Calculated properties

r2SCAN predicts that orthorhombic SrNi<sub>2</sub>B<sub>2</sub> [Cmcm] has an interband ε<sub>2</sub> at 3 eV of 9.3 and an interband ε<sub>2</sub> at 5 eV of 5.2.